Computed values

r²SCAN+rVV10 with HSE06 band edges gives vanadium at the zirconium position in ZrS₂ (space group P6₃mc) (optimal growth conditions for forming the defect) a formation energy for EF in the middle of the band gap of 0.94 eV.